DFT results

r2SCAN meta-GGA gives a Ga atom (bonded to 4 O; 2.48 Å from the defect) at interstitial H (charge -1; as a hydroxyl; nearest metals Ga at 2.5 Å, Ga at 2.5 Å, Zn at 2.5 Å, Zn at 2.6 Å and Zn at 2.8 Å) in a-GaZnO (Ga:Zn = 1:1) (remark: such values missed their lab check; a learned potential made the glass; metals trap two of the electrons, and in HSE06 such forms are almost never as stable as charge +1) a ⁷¹Ga C_Q of -18.4 MHz and an electric-field-gradient (EFG) asymmetry η of 0.88.
LAK on r²SCAN geometries gives a Ga atom (bonded to 4 O; 2.45 Å from the defect) at interstitial H (charge +1; as a hydroxyl; nearest metals Ga at 2.4 Å, Ga at 2.5 Å, In at 2.5 Å, In at 2.6 Å and Zn at 3.3 Å) in InGaZnO₄ in the amorphous state (remark: such values missed their lab check; a learned potential made the glass; the sign means little, as η is near 1) a ⁷¹Ga C_Q of 15.7 MHz.
r2SCAN meta-GGA gives a Ga atom (bonded to 4 O; 3.70 Å from the defect) at an O vacancy holding two H (charge 0; as two H on metals; the missing O was bonded to 1 Ga and 3 Zn; nearest metals Ga at 1.9 Å, Zn at 2.0 Å, Zn at 2.0 Å, Zn at 2.3 Å and Ga at 3.4 Å) in a-In–Ga–Zn–O with cation ratio In:Ga:Zn = 1:3:6 (remark: such values missed their lab check; a learned potential made the glass) a ⁷¹Ga C_Q of -15.2 MHz and an electric-field-gradient (EFG) asymmetry η of 0.86.
LAK on r²SCAN geometries gives a Ga atom (bonded to 4 O; 3.61 Å from the defect) at an O vacancy holding one H (charge +1; as H on metal; the missing O was bonded to 1 In, 1 Ga and 1 Zn; nearest metals Ga at 1.6 Å, Zn at 2.0 Å, In at 2.4 Å, Zn at 3.5 Å and Zn at 3.7 Å) in a-In–Ga–Zn–O with cation ratio In:Ga:Zn = 2:1:2 (remark: such values missed their lab check; a learned potential made the glass) a ⁷¹Ga C_Q of -20.4 MHz.
LAK on r²SCAN geometries gives a Ga atom (with a share of the trapped electrons; neighbours O at 1.88, 1.91, 1.98 and 2.15 Å; nearest metal In at 2.79 Å; 3.64 Å from the defect) at interstitial H (charge -1; as a hydroxyl; nearest metals Zn at 2.5 Å, Zn at 2.5 Å, Zn at 2.5 Å, Ga at 3.2 Å and Ga at 3.2 Å) in amorphous In-Ga-Zn oxide (In:Ga:Zn = 1:2:1) (remark: such values missed their lab check; a learned potential made the glass; metals trap two of the electrons, and in HSE06 such forms are almost never as stable as charge +1; includes a lasting rearrangement of the glass; the sign means little, as η is near 1) a ⁷¹Ga C_Q of -10.3 MHz and an electric-field-gradient (EFG) asymmetry η of 0.95.
HSE06 on r²SCAN geometries predicts that a Ga atom (bonded to 5 O; 3.18 Å from the defect) at an O vacancy holding one H (charge -1; as H on metal; the missing O was bonded to 3 Ga; nearest metals Ga at 1.4 Å, In at 2.1 Å, Zn at 2.4 Å, Ga at 3.3 Å and Ga at 3.4 Å) in amorphous In-Ga-Zn oxide (In:Ga:Zn = 1:3:2) (remark: such values missed their lab check; a learned potential made the glass; metals trap two of the electrons, and in HSE06 such forms are almost never as stable as charge +1) has a ⁷¹Ga C_Q of 21.0 MHz.
r2SCAN meta-GGA gives a Ga atom (bonded to 4 O; 2.46 Å from the defect) at an O vacancy holding two H (charge +2; as one H on metal and a hydroxyl; the missing O was bonded to 3 Ga; nearest metals Ga at 1.6 Å, Ga at 2.0 Å, Ga at 2.7 Å, Ga at 3.4 Å and Ga at 3.4 Å) in a-GaZnO (Ga:Zn = 2:1) (remark: such values missed their lab check; a learned potential made the glass; includes a lasting rearrangement of the glass) a ⁷¹Ga C_Q of 20.6 MHz and an electric-field-gradient (EFG) asymmetry η of 0.88.
r²SCAN with semicore states gives a Ga atom (bonded to 5 O at 1.90 to 2.23 Å) in a-InGaO (In:Ga = 2:1) (pristine, quenched model 2) (remark: such values missed their lab check; a learned potential made the glass) a ⁷¹Ga C_Q of 10.6 MHz.
HSE06 on r²SCAN geometries gives a Ga atom (bonded to 4 O; to 5 O without the defect; 2.08 Å from the defect) at an O vacancy holding one H (charge -1; as H on metal; the missing O was bonded to 3 Ga; nearest metals Ga at 1.6 Å, In at 1.8 Å, Ga at 2.1 Å, Ga at 3.1 Å and Ga at 3.4 Å) in a-InGaO (In:Ga = 1:5) (remark: such values missed their lab check; a learned potential made the glass; metals trap two of the electrons, and in HSE06 such forms are almost never as stable as charge +1) a ⁷¹Ga C_Q of -14.6 MHz.
r2SCAN meta-GGA predicts that a Ga atom (bonded to 4 O; 3.51 Å from the defect) at an O vacancy holding one H (charge +1; as H on metal; the missing O was bonded to 1 In and 3 Zn; nearest metals Zn at 2.0 Å, In at 2.1 Å, Zn at 2.4 Å, Zn at 2.5 Å and Zn at 3.4 Å) in amorphous In-Ga-Zn oxide (In:Ga:Zn = 3:1:2) (remark: such values missed their lab check; a learned potential made the glass) has a ⁷¹Ga C_Q of 13.9 MHz and an electric-field-gradient (EFG) asymmetry η of 0.58.
LAK on r²SCAN geometries predicts that a Ga atom (bonded to 5 O at 1.84 to 2.20 Å) in a-In–Ga–Zn–O with cation ratio In:Ga:Zn = 3:1:1 (pristine, quenched model 2) (remark: such values missed their lab check; a learned potential made the glass) has a ⁷¹Ga C_Q of 13.6 MHz.
LAK on r²SCAN geometries gives a Ga atom (bonded to 4 O at 1.81 to 1.88 Å) in a-In–Ga–Zn–O with cation ratio In:Ga:Zn = 2:2:1 (pristine, quenched model 5) (remark: such values missed their lab check; a learned potential made the glass) a ⁷¹Ga C_Q of -16.4 MHz.
r2SCAN meta-GGA predicts that a Ga atom (bonded to 5 O; 3.68 Å from the defect) at an O vacancy (charge 0; the missing O was bonded to 2 In and 2 Zn; nearest metals In at 1.7 Å, In at 2.2 Å, Zn at 2.2 Å, Zn at 2.6 Å and In at 3.4 Å) in a-In–Ga–Zn–O with cation ratio In:Ga:Zn = 4:2:3 (remark: such values missed their lab check; a learned potential made the glass) has a ⁷¹Ga C_Q of 15.9 MHz and an electric-field-gradient (EFG) asymmetry η of 0.55.
HSE06 on r²SCAN geometries predicts that a Ga atom (bonded to 4 O; 3.28 Å from the defect) at an O vacancy holding one H (charge +1; as H on metal; the missing O was bonded to 3 Ga; nearest metals Ga at 1.8 Å, Ga at 1.8 Å, Ga at 2.6 Å, Ga at 3.1 Å and Ga at 3.4 Å) in Ga₂O₃ in the amorphous state (remark: such values missed their lab check; a learned potential made the glass) has a ⁷¹Ga C_Q of 23.2 MHz.
HSE06 on r²SCAN geometries gives a Ga atom (neighbours O at 1.84, 1.85 and 1.87 Å; H at 1.64 Å; nearest metal Zn at 3.01 Å; 1.64 Å from the defect) at an O vacancy holding two H (charge +2; as one H on metal and a hydroxyl; the missing O was bonded to 1 In, 1 Ga and 1 Zn; nearest metals Zn at 1.7 Å, Ga at 2.0 Å, In at 2.8 Å, Zn at 3.3 Å and Zn at 3.3 Å) in a-In–Ga–Zn–O with cation ratio In:Ga:Zn = 5:1:6 (remark: such values missed their lab check; a learned potential made the glass) a ⁷¹Ga C_Q of -15.8 MHz and an electric-field-gradient (EFG) asymmetry η of 0.33.
LAK on r²SCAN geometries gives a Ga atom (neighbours O at 1.80, 1.85 and 1.87 Å; H at 1.61 Å; nearest metal In at 3.02 Å; 1.61 Å from the defect) at an O vacancy holding two H (charge 0; as two H on metals; the missing O was bonded to 1 In and 2 Ga; nearest metals Ga at 1.8 Å, In at 2.2 Å, Ga at 2.5 Å, Ga at 2.9 Å and Ga at 3.5 Å) in a-InGaO (In:Ga = 3:1) (remark: such values missed their lab check; a learned potential made the glass) a ⁷¹Ga C_Q of 14.0 MHz and an electric-field-gradient (EFG) asymmetry η of 0.62.
r2SCAN meta-GGA predicts that a Ga atom (bonded to 4 O at 1.83 to 1.87 Å) in a-In–Ga–Zn–O with cation ratio In:Ga:Zn = 2:1:1 (pristine, quenched model 2) (remark: such values missed their lab check; a learned potential made the glass) has a ⁷¹Ga C_Q of -11.6 MHz and an electric-field-gradient (EFG) asymmetry η of 0.43.
HSE06 on r²SCAN geometries predicts that a Ga atom (bonded to 4 O; 3.15 Å from the defect) at interstitial H (charge -1; as a hydroxyl; nearest metals In at 2.5 Å, In at 2.6 Å, In at 2.8 Å, Zn at 2.8 Å and Ga at 3.0 Å) in a-In–Ga–Zn–O with cation ratio In:Ga:Zn = 1:1:2 (remark: such values missed their lab check; a learned potential made the glass; metals trap two of the electrons, and in HSE06 such forms are almost never as stable as charge +1; includes a lasting rearrangement of the glass) has a ⁷¹Ga C_Q of 23.4 MHz.
LAK on r²SCAN geometries gives a Ga atom (bonded to 4 O; to 5 O without the defect; 2.36 Å from the defect) at an O vacancy (charge +2; the missing O was bonded to 2 Ga and 2 Zn; nearest metals Zn at 1.6 Å, Zn at 2.1 Å, Ga at 2.4 Å, Ga at 2.9 Å and Zn at 3.1 Å) in a-GaZnO (Ga:Zn = 1:2) (remark: such values missed their lab check; a learned potential made the glass; includes a lasting rearrangement of the glass) a ⁷¹Ga C_Q of 12.6 MHz.
HSE06 on r²SCAN geometries gives a Ga atom (bonded to 5 O and 1 H; to 6 O without the defect; 1.99 Å from the defect) at an O vacancy holding one H (charge +1; as H on metal; the missing O was bonded to 3 Ga; nearest metals Ga at 1.8 Å, Ga at 2.0 Å, Ga at 2.1 Å, Ga at 2.8 Å and Ga at 3.4 Å) in a-In–Ga–Zn–O with cation ratio In:Ga:Zn = 1:4:1 (remark: such values missed their lab check; a learned potential made the glass) a ⁷¹Ga C_Q of 17.0 MHz.
LAK on r²SCAN geometries gives a Ga atom (bonded to 4 O; 3.44 Å from the defect) at an O vacancy holding one H (charge +1; as H on metal; the missing O was bonded to 2 Ga and 1 Zn; nearest metals Zn at 1.9 Å, Ga at 1.9 Å, Ga at 1.9 Å, Ga at 3.2 Å and Ga at 3.4 Å) in amorphous In-Ga-Zn oxide (In:Ga:Zn = 1:1:4) (remark: such values missed their lab check; a learned potential made the glass) a ⁷¹Ga C_Q of 30.1 MHz.
HSE06 on r²SCAN geometries predicts that a Ga atom (bonded to 5 O; 2.57 Å from the defect) at interstitial H (charge +1; as a hydroxyl; nearest metals Zn at 2.4 Å, Ga at 2.6 Å, Ga at 2.6 Å, Zn at 2.8 Å and Zn at 2.8 Å) in a-GaZnO (Ga:Zn = 5:1) (remark: such values missed their lab check; a learned potential made the glass) has a ⁷¹Ga C_Q of 8.7 MHz.
LAK on r²SCAN geometries predicts that a Ga atom (bonded to 4 O; to 5 O without the defect; 2.43 Å from the defect) at interstitial H (charge -1; as a hydroxyl; nearest metals Ga at 2.4 Å, In at 2.6 Å, In at 2.7 Å, Ga at 2.8 Å and Ga at 2.9 Å) in amorphous In-Ga oxide (In:Ga = 1:1) (remark: such values missed their lab check; a learned potential made the glass; the structure isn't a minimum in HSE06; metals trap two of the electrons, and in HSE06 such forms are almost never as stable as charge +1; includes a lasting rearrangement of the glass) has a ⁷¹Ga C_Q of -10.5 MHz.
r2SCAN meta-GGA gives a Ga atom (bonded to 4 O; 3.44 Å from the defect) at interstitial H (charge -1; as H on metal; nearest metals In at 1.9 Å, In at 2.3 Å, In at 2.9 Å, Ga at 3.1 Å and Ga at 3.4 Å) in amorphous In-Ga-Zn oxide (In:Ga:Zn = 10:1:1) (remark: such values missed their lab check; a learned potential made the glass; usually not the lowest form at this charge) a ⁷¹Ga C_Q of -10.0 MHz and an electric-field-gradient (EFG) asymmetry η of 0.48.